| Crystal | Space group | Case | Method | Remark | Result |
|---|---|---|---|---|---|
| KCdFBrCl | Pm, #6 | - | DFT-HSE06 | - | ρ 3.380 g/cm³; average nearest-neighbor distance ⟨d$_{NN}$⟩ 2.465 Å; cell parameter a 7.469 Å; cell length b 4.067 Å; c 9.878 Å; β angle of the conventional unit cell 110.6 ° |
| intermetallic Pd$_2$AgSn$_2$ | P$\bar{3}$m1, #164 | (10$\bar{1}$0)-oriented surface, 7.8 Å slab | MS-B86bl | - | calculated bandgap energy 0.00 eV |
| Mn3WO6 | R3 | neutral Mn vacancy (site 2 of 3), 40-atom cell | DD-RSH-CAM | - | calculated widest gap in the density of states around E$_F$ 3.521 eV; calculated occupied-unoccupied gap 3.521 eV; M$_{tot}$ per cell 17 μB; maximum spin magnetic moment on a single atom 4.522 μB |
| intermetallic Pd$_5$Ni | P4/mmm, #123 | - | EAM (force field) | - | VRH shear modulus G 49.39 GPa; isotropic Young's modulus in the Voigt–Reuss–Hill (VRH) scheme 135.8 GPa; second-order elastic constant C$_{11}$ 263.8 GPa; second-order elastic constant C$_{12}$ 121.7 GPa; second-order elastic constant C$_{13}$ 162.9 GPa; second-order elastic constant C$_{33}$ 209.4 GPa |
| orthorhombic Pt$_3$Si | - | (001)-oriented surface, 13.8 Å slab | DFT-r2SCAN | - | average nearest-neighbor distance ⟨d$_{NN}$⟩ 2.354 Å; vertical distance between the film's topmost and bottommost nuclei 12.77 Å; minimum distance between any two atoms 2.274 Å |
| Cu$_4$CrFeSn$_2$S$_8$ | I$\bar{4}$m2, #119 | - | DFT-r2SCAN | - | volume per atom 19.9 A^3/atom |
| MnOF2 | P21/c | (010) surface, 4.9 Å film | DFT-HSE06 | - | ionisation energy 7.07 eV |
| intermetallic Co$_3$PtPd$_2$ | C2/m, #12 | (100)-oriented surface, 5.5 Å slab | HSE12s | - | calculated bandgap energy 0.00 eV |
| strontium lead telluride SrPb$_2$Te$_3$ | P$\bar{3}$m1, #164 | neutral Sr-on-Pb antisite defect (Sr$_{Pb}$), 24-atom host supercell | r²SCANh | - | calculated widest gap in the density of states around E$_F$ 2.126 eV; calculated occupied-unoccupied gap 2.126 eV |
| CaMgAu2 | - | (10-10) film, about 9 Å thick (on the ordered crystal's own axes), with Zn for the outermost Au | HSEsol | - | calculated bandgap energy 0.00 eV |
| CdSbO$_3$ | R3, #146 | neutral Sb vacancy (V$_{Sb}$) (site 1 of 2), 30-atom cell, chemical potentials of the pure elements | DFT-PBEsol | - | E$_{form}$ 2.25 eV |
| rhodium zinc silicide Rh$_5$Zn$_4$Si | P4/mmm, #123 | (101)-oriented surface, 11.6 Å slab | optB86b-vdW | - | electronic DOS in a window of about ±0.2 eV centered on the Fermi energy 0.572 states/eV per atom |
| La2FePd3As4 | C222 | Li substituting for Pd (4-fold site), 1 in 9 | DFT-r2SCAN | not the ground state | electronic DOS in a window of about ±0.4 eV centered on the Fermi energy 0.432 states/eV per atom; spin polarisation near the Fermi level -22.28 %; M$_{tot}$ per cell 8.387 μB; maximum spin magnetic moment on a single atom 2.854 μB |
| tantalum tin sulfide TaSn$_3$S$_8$ | C2/m, #12 | - | rVV10 | - | volume per atom 23.2 A^3/atom |
| wolframite-type ScNbO4 | P2/c | Li substituting for Sc, 1 in 8 | MACE-MPA-0 (machine-learned potential) | - | substitution energy E$_{sub}$ 6.62 eV |
| intermetallic Ti$_3$Mo$_3$Al$_2$ | R32, #155 | (10$\bar{1}$0)-oriented surface, 8.1 Å slab | DFT-r2SCAN | - | average nearest-neighbor distance ⟨d$_{NN}$⟩ 2.541 Å; vertical distance between the film's topmost and bottommost nuclei 6.752 Å; minimum distance between any two atoms 2.432 Å |